First-principles data

Within GGA-PBEsol, CaCu5-type GdCo5 (remark: not the ground state) is found to have a density of states within about 0.2 eV of the Fermi level of 1.630 states/eV per atom and a spin polarisation near the Fermi level of -74.99 %. Within GGA-PBEsol, Ag2PdSn [Pmmn, no. 59] (lattice fixed to that of Ag2NiSn) is found to have a density of states within about 0.2 eV of the Fermi level of 0.328 states/eV per atom. Within GGA-PBE, KSrSnBiO6 [F-43m] (remark: doubtful) is found to have a density of states within about 0.2 eV of the Fermi level of 0.159 states/eV per atom. CuSn2ZnO4 [P4mm, no. 99] was studied in LDA, where its density of states within about 0.2 eV of the Fermi level equals 0.268 states/eV per atom. hexagonal Ni2Si was studied in GGA-PBEsol, where its density of states within about 0.2 eV of the Fermi level equals 0.569 states/eV per atom. NbVP2 [Imm2, no. 44] was studied in GGA-PBE (remark: doubtful), where its density of states within about 0.2 eV of the Fermi level equals 0.237 states/eV per atom. Within vdW-DF-cx, RuNiSi4 [R-3m, no. 166] is found to have a density of states within about 0.2 eV of the Fermi level of 0.350 states/eV per atom. Within r2SCAN+D3(BJ), SnSbCl [P3m1] (at 6 GPa) (remark: doubtful) is found to have a density of states within about 0.2 eV of the Fermi level of 0.201 states/eV per atom.